Computed values

With r2SCAN ΔSCF, we obtain for an O atom (of a hydroxyl; neighbours Ga at 1.83 Å (which has 4 O); H at 0.969 Å; 0.97 Å from the defect) at interstitial H (charge -1; as a hydroxyl; nearest metals Ga at 2.3 Å, Ga at 2.8 Å, In at 3.3 Å, In at 3.3 Å and In at 3.6 Å) in amorphous InGaZnO4 quenched at 270 K/ps (remark: a learned potential made the glass; metals trap two of the electrons, and in HSE06 such forms are almost never as stable as charge +1; without the cell's charged background, about 0.2 eV higher per unit of positive charge) a core-level O 1s binding-energy shift (relative to its element's mean in the defect-free film) of 0.68 eV.